Simulation summary

Calculations on the V_{Zn}–Cu_{Zn} pair in zinc monoxide (charge -2, spin 1/2, about Cs symmetry, nucleus: Zn with 4 O at 1.94 to 1.97 Å, 3.29 Å from the atom with the most spin) with HSE06 yield a zinc-67 nuclear quadrupole coupling constant (NQCC) of -1.49 MHz, an EFG asymmetry parameter η of 0.07 and a net unpaired spin inside the atomic Voronoi polyhedron of 0.000 electrons. With PBEsol on HSE06 geometries, we obtain for the V_{Zn}–Al_{Ga} pair in indium gallium zinc oxide (P2/m, No. 10) (Ga and Zn ordered in rows, charge -1, spin 1/2, about C1 symmetry, nucleus: Zn with 4 O at 1.97 to 1.99 Å, 1.99 Å from the atom with the most spin) (remark: this charge is never the stable one) a zinc-67 nuclear quadrupole coupling constant (NQCC) of 7.79 MHz and a net unpaired spin inside the atomic Voronoi polyhedron of 0.010 electrons.